Calculated properties

[r²SCAN+rVV10 with HSE06 band edges] hexagonal MoS2(0001) covered by rhombohedral NaScO2(0001): ΔEv (NaScO2 relative to MoS2) = 0.416 eV, ΔEc (NaScO2 relative to MoS2) = 4.76 eV
[r²SCAN+rVV10 with HSE06 band edges] P63mc AlN(11-20) on P3221 SiO2(10-10): ΔEv (AlN relative to SiO2) = 2.52 eV, ΔEc (AlN relative to SiO2) = 0.302 eV
[r²SCAN+rVV10 with HSE06 band edges] orthorhombic CsS(011) covered by trigonal GeO2(10-10): ΔEv (GeO2 relative to CsS) = -4.71 eV, ΔEc (GeO2 relative to CsS) = -1.98 eV
[r²SCAN+rVV10 with HSE06 band edges] hexagonal GaS(0001) covered by tetragonal ZnF2(100): ΔEv (ZnF2 relative to GaS) = -3.83 eV, ΔEc (ZnF2 relative to GaS) = 0.0425 eV
[r²SCAN+rVV10 with HSE06 band edges] rock-salt TbN(100) covered by tetragonal SnF4(001) (remark: 4f levels left out): ΔEv (SnF4 relative to TbN) = -5.75 eV, ΔEc (SnF4 relative to TbN) = -0.938 eV
[r²SCAN+rVV10 with HSE06 band edges] rhombohedral Y6WO12(10-11) covered by trigonal AlPO4(0001): ΔEv (AlPO4 relative to Y6WO12) = -1.67 eV, ΔEc (AlPO4 relative to Y6WO12) = 1.75 eV
[r²SCAN+rVV10 with HSE06 band edges] zinc-blende BeTe(110) covered by rhombohedral CdCl2(0001): ΔEv (CdCl2 relative to BeTe) = -3.32 eV, ΔEc (CdCl2 relative to BeTe) = -0.841 eV
[r²SCAN+rVV10 with HSE06 band edges] monoclinic Nb2O5(111) covered by cubic CaF2(111): ΔEv (CaF2 relative to Nb2O5) = -2.00 eV, ΔEc (CaF2 relative to Nb2O5) = 3.39 eV
[r²SCAN+rVV10 with HSE06 band edges] P63mc AlN(11-20) on Pmc21 InGaN2(010) [wurtzite (10-10)]: ΔEv (AlN relative to InGaN2) = -0.759 eV, ΔEc (AlN relative to InGaN2) = 3.29 eV
[r²SCAN+rVV10 with HSE06 band edges] P63/mmc BN(0001) on R-3 Y6WO12(10-11): ΔEv (BN relative to Y6WO12) = 1.80 eV, ΔEc (BN relative to Y6WO12) = 2.90 eV
[r²SCAN+rVV10 with HSE06 band edges] hexagonal MoS2(0001) covered by cubic GaAs(110): ΔEv (GaAs relative to MoS2) = 0.470 eV, ΔEc (GaAs relative to MoS2) = 0.330 eV
[r²SCAN+rVV10 with HSE06 band edges] cubic TbNiSb(110) covered by tetragonal ZnGeAs2(110) (remark: 4f levels left out): ΔEv (ZnGeAs2 relative to TbNiSb) = -0.160 eV, ΔEc (ZnGeAs2 relative to TbNiSb) = 0.414 eV
[r²SCAN+rVV10 with HSE06 band edges] orthorhombic Y3TaO7(110) covered by hexagonal Li3P(0001): ΔEv (Li3P relative to Y3TaO7) = 2.85 eV, ΔEc (Li3P relative to Y3TaO7) = -0.932 eV
[r²SCAN+rVV10 with HSE06 band edges] orthorhombic SrBi2Ta2O9(100) covered by trigonal CaI2(0001): ΔEv (CaI2 relative to SrBi2Ta2O9) = 1.91 eV, ΔEc (CaI2 relative to SrBi2Ta2O9) = 2.45 eV
[r²SCAN+rVV10 with HSE06 band edges] rhombohedral CaCO3(0001) covered by cubic CaF2(111): ΔEv (CaF2 relative to CaCO3) = -2.39 eV, ΔEc (CaF2 relative to CaCO3) = -0.0290 eV
[r²SCAN+rVV10 with HSE06 band edges] cubic GaSb(100) covered by cubic SrSe(100): ΔEv (SrSe relative to GaSb) = -1.94 eV, ΔEc (SrSe relative to GaSb) = 0.384 eV
[r²SCAN+rVV10 with HSE06 band edges] P63mc CdS(10-10) on I41/amd ScVO4(100): ΔEv (CdS relative to ScVO4) = 2.45 eV, ΔEc (CdS relative to ScVO4) = 0.506 eV
[r²SCAN+rVV10 with HSE06 band edges] chalcopyrite AgAlTe2(101) covered by cubic ZnSe(110): ΔEv (ZnSe relative to AgAlTe2) = -0.628 eV, ΔEc (ZnSe relative to AgAlTe2) = -0.248 eV
[r²SCAN+rVV10 with HSE06 band edges] tetragonal HfO2(100) covered by hexagonal GaN(11-20): ΔEv (GaN relative to HfO2) = 1.86 eV, ΔEc (GaN relative to HfO2) = -1.25 eV; vs measured: the interface of GaN with HfO2: valence band offset 0.3 eV (in size), conduction band offset 2.5 eV (HfO2's edge is the higher, plasma oxidation of Hf, XPS)
[r²SCAN+rVV10 with HSE06 band edges] trigonal Te(10-10) covered by cubic SrO(100): ΔEv (SrO relative to Te) = -1.69 eV, ΔEc (SrO relative to Te) = 2.67 eV
[r²SCAN+rVV10 with HSE06 band edges] 4H SiC(10-10) covered by tetragonal SnO2(110): ΔEv (SnO2 relative to SiC) = -2.14 eV, ΔEc (SnO2 relative to SiC) = -2.42 eV
[r²SCAN+rVV10 with HSE06 band edges] orthorhombic OsP2(010) covered by cubic Si(100), lattice match 3: ΔEv (Si relative to OsP2) = 0.922 eV, ΔEc (Si relative to OsP2) = 0.661 eV
[r²SCAN+rVV10 with HSE06 band edges] monazite-type LaVO4(001) covered by cubic SrSe(100): ΔEv (SrSe relative to LaVO4) = 3.25 eV, ΔEc (SrSe relative to LaVO4) = 1.07 eV
[r²SCAN+rVV10 with HSE06 band edges] rhombohedral NaRhO2(10-11) covered by rock-salt MgO(100): ΔEv (MgO relative to NaRhO2) = -1.57 eV, ΔEc (MgO relative to NaRhO2) = 1.88 eV